First-principles data

With r²SCAN with spin-orbit coupling, we obtain for InSbTe (Pnma) (temperature: 600, doping: 19) a conductivity mass of electrons (n = 10¹⁹ cm⁻³, T = 600 K) of 0.39 mₑ, an n-type PF_max (600 K, τ = 10 fs) of 50.4 μW/(cm K²), a (S²σ)_max for electron doping along the highest-PF axis (CRTA, τ = 10 fs, T = 600 K) of 75.3 μW/(cm K²), a hole inertial (conductivity) effective mass at 600 K for p = 10¹⁹ cm⁻³ of 0.48 mₑ, a power factor S²σ at optimal hole doping at 600 K for a relaxation time of 10 fs of 28.6 μW/(cm K²) and a best-axis power factor S²σ at optimal hole doping at 600 K for a relaxation time of 10 fs of 53.0 μW/(cm K²).

With r²SCAN with spin-orbit coupling, we obtain for AuSbTe (C2/c) (temperature: 600, doping: 19) a conductivity mass of electrons (n = 10¹⁹ cm⁻³, T = 600 K) of 0.30 mₑ, an n-type PF_max (600 K, τ = 10 fs) of 40.3 μW/(cm K²), a (S²σ)_max for electron doping along the highest-PF axis (CRTA, τ = 10 fs, T = 600 K) of 64.3 μW/(cm K²), a hole inertial (conductivity) effective mass at 600 K for p = 10¹⁹ cm⁻³ of 0.47 mₑ, a power factor S²σ at optimal hole doping at 600 K for a relaxation time of 10 fs of 58.6 μW/(cm K²) and a best-axis power factor S²σ at optimal hole doping at 600 K for a relaxation time of 10 fs of 112.5 μW/(cm K²).